We ran r²SCAN on As$_{3}$Rh$_{3}$Ti$_{2}$V (Imm2) and found that its calculated E$_{g}$ is 0.00 eV. We ran HSE06 on CsLaTiO4 (P4/nmm) and found that its calculated E$_{g}$ is 4.04 eV. When Cl$_{2}$Gd (R3m) is calculated with HSE06+D3, the calculated E$_{g}$ is 1.18 eV. We ran r²SCAN on AlNi$_{3}$ (I4/mmm) and found that its calculated E$_{g}$ is 0.00 eV. Measurements on AlNi3 (Cu3Au type, Pm-3m) find a band gap of 0 eV (a metal, no gap).